DFT results

Calculations on ScHf3N4 (space group Pm-3m) with r2SCAN yield a total magnetic moment per atom of 0.0 μB/atom.

Calculations on Hf₂TiHg₃B₄ (space group P3̄m1) with PBEsol yield a total magnetic moment per atom of 0.0 μB/atom.

Calculations on Ca2Bi2O7 (space group P3121) with r2SCAN yield a total magnetic moment per atom of 0.0 μB/atom.

With r2SCAN, we obtain for Bi3Re2O9 (space group C2/m) a total magnetic moment per atom of 0.0 μB/atom.

With r2SCAN, we obtain for tetragonal WO₃ (space group P4/nmm) a total magnetic moment per atom of 0.0 μB/atom.

With r2SCAN, we obtain for Ba2TiO4 (space group P6222) a total magnetic moment per atom of 0.0 μB/atom.

Calculations on Ti₄Mn₂O (space group Fd3̄m) with r2SCAN yield a total magnetic moment per atom of 0.3 μB/atom.

With r2SCAN, we obtain for Hf3P (space group Cmcm) a total magnetic moment per atom of 0.0 μB/atom.

With r2SCAN, we obtain for Ta₃N (space group C2/m) a total magnetic moment per atom of 0.0 μB/atom.

With r2SCAN, we obtain for α-Zn₃P₂ (space group P4₂/nmc) a total magnetic moment per atom of 0.0 μB/atom.

With r2SCAN, we obtain for Th₂Hf₂Cu₂O (space group I4/mmm) (remark: the magnetic order is undecided) a total magnetic moment per atom of 0.1 μB/atom.

Calculations on InGaTeO6 (space group P42nm) with r2SCAN+rVV10 yield a total magnetic moment per atom of 0.0 μB/atom.

With r2SCAN, we obtain for MgV₃Si₂O₈ (space group R3̄m) a total magnetic moment per atom of 0.0 μB/atom.

Calculations on Ti₁₁MoRe₂Os₂B₁₆ (space group Pmm2) with r2SCAN yield a total magnetic moment per atom of 0.0 μB/atom.

With r2SCAN, we obtain for Hf₄Ga₂N (space group P4/mmm) a total magnetic moment per atom of 0.0 μB/atom.

With r2SCAN, we obtain for ScMn₂SiC (space group Cmcm) a total magnetic moment per atom of 0.7 μB/atom.